DFT results

Task: estimate the LDA result for In4Sb3P (space group P-43m).
Answer: ΔH_mix relative to InP (F-43m) and InSb (F-43m) 33.27 meV/atom

Task: estimate the PBE+D3 result for In4SbP3 (space group P-43m).
Answer: ΔH_mix relative to InP (F-43m) and InSb (F-43m) 39.12 meV/atom